formula	symmetry	theory	highest LO frequency of the IR-active modes [1/cm]
CaPd(BO3)2	R-3	r²SCAN	1336
Ba8In8O19	Cm	r²SCAN	647